DFT results

tetragonal ordered GeTe0.5S0.5 in P4/mmm / MS2 / mixing energy relative to GeS and GeTe in the Fm-3m structure: 97.86 meV atom⁻¹
cubic ordered GeTe0.25S0.75 in Pm-3m / MS2 (remark: doubtful: the cell and its end members may not have kept one structure) / mixing energy relative to GeS and GeTe in the Fm-3m structure: 83.01 meV atom⁻¹